DFT results

α-cristobalite SiO2 (101) with silanol number α_OH = 4.9 nm⁻² (single silanols), C atom (in a molecule with no bond to the surface; bonded to H and 2 N; C-N 1.33 Å) of intact adsorbed 1,2,4-triazole, coverage 0.61 per nm² by PBEsol ΔSCF on r²SCAN+rVV10 geometries (remark: not checked against measurements) → core-level C 1s binding-energy shift (relative to C bonded to H and 2 N in gaseous triazole, 1.32 and 1.34 Å from its heavy neighbours) 0.16 eV
Ru(0001) with one hcp-bound O atom per four top-layer Ru atoms (2×2 periodicity), C atom (bonded to H, 2 C and Hf; one of 5 alike) of intact adsorbed HfCp(NMe2)3, coverage 0.99 per nm² by RPBE ΔSCF on r²SCAN+rVV10 geometries (remark: not checked against measurements) → core-level C 1s binding-energy shift (relative to C bonded to H, 2 C and Hf in gaseous HfCp(NMe2)3, after adding the adsorbate-free surface's work function) -0.28 eV
Si(100)-(2×1) with two F atoms per dimer, one at each end, C atom (in C2H6In; bonded to 3 H and In; one of 2 alike) of reacted InMe3 (split into C2H6FIn (with F from the slab, with no bond to the surface) and CH3 (on Si)), coverage 0.85 per nm² by HSE06 ΔSCF on r²SCAN+rVV10 geometries (remark: not checked against measurements; other products may be lower) → C 1s binding energy shift with respect to C bound to 3 H and one In in gaseous trimethylindium 0.44 eV
bare Mo(110), C atom (in C2H6Al; bonded to 3 H and Al) of reacted AlMe2Cl (split into C2H6Al (on Mo) and Cl (on Mo)), coverage 0.89 per nm² by RPBE ΔSCF on r²SCAN+rVV10 geometries (remark: not checked against measurements; other products may be lower) → C 1s CLS (reference: C bonded to 3 H and Al in AlMe2Cl gas, WF of the adsorbate-free surface added) -2.09 eV
hydroxylated monoclinic HfO2(-111) surface (2.3 terminal OH/nm², 2.3 bridging OH/nm²), C atom (bonded to 3 H and N; one of 3 alike) of intact adsorbed Hf(NEtMe)4, coverage 0.76 per nm² by r²SCAN ΔSCF on r²SCAN+rVV10 geometries (remark: not checked against measurements) → change in C 1s binding energy from its value for C bonded to 3 H and one N in tetrakis(ethylmethylamido)hafnium(IV) vapour -0.51 eV, carbon 1s chemical shift (initial-state part only) vs. C bonded to 3 H and N in gas-phase tetrakis(ethylmethylamino)hafnium 0.34 eV, C 1s core-level shift (final-state part only) vs. C bonded to 3 H and N in gas-phase tetrakis(ethylmethylamino)hafnium -0.85 eV